First-principles data

an added chlorine atom in amorphous Ir₄₅Ta₅₅ (results from individual cells averaged) was studied in DFT (r2SCAN) (remark: not checked against measurements; the glass itself settled at a site, which makes this unsure; a most stable site has a host atom moved to another place, and a lower one may have been missed; a site's energy may be too low, if the glass itself settled; a learned potential made the glass), where its ZPE correction to Es at the most stable site from Cl₂ gas equals 0.03 eV.
Within DFT (r2SCAN), an added helium atom in amorphous Ta₂N (results from individual cells averaged) (remark: not checked against measurements; a cell of the glass isn't fully settled; a most stable site has a host atom moved to another place, and a lower one may have been missed; a learned potential made the glass) is found to have a zero-point correction to the solution energy at the most stable site (from He gas) of 0.08 eV.